Simulation summary

According to optB88-vdW, a Pb-on-Sn substitution (site 1 of 2) in monoclinic ordered Mg1.5Zn0.5SnO3 in Pm, monoclinic (1 in 4) (remark: doubtful: it includes the strain energy of another functional's geometry) has a substitution energy of 0.1 eV.